| Crystal | Symmetry | Case | Functional | Remark | Highest zone-center phonon [cm⁻¹] |
|---|---|---|---|---|---|
| Cd2Hg2ZnS5 | I-4m2 | -0.5% biaxial strain in the (001) plane | HSE06 | without LO-TO splitting | 301 |
| LiTlS | P4/nmm | - | rev-vdW-DF2 | without LO-TO splitting | 413 |
| MgCd₂S₂Te | P3m1 | pressure: 6 GPa | r2SCAN | without LO-TO splitting | 345 |
| BaCa₂Br₆ | P3̄1m | - | PBEsol | without LO-TO splitting | 210 |
| Sc₅Y₃N₈ | R3̄m | - | PET-MAD-S 1.6 (machine-learned potential) | without LO-TO splitting | 625 |
| Mg₆SSe₂Te₃ | Pm | - | r2SCAN | without LO-TO splitting | 330 |
| ScLiO₂ | P6₃/mmc | - | PBEsol+U | without LO-TO splitting | 915 |
| Ga₂AlAsSb₂ | P3m1 | - | HSE06 | without LO-TO splitting | 337 |